Simulation summary

Formula & Space group & Method & Volume per atom [Å³/atom] \\
\hline
Bi$_{2}$MnHfS$_{6}$ & P2$_{1}$/c, No. 14 & r2SCAN+rVV10 & 22.9 \\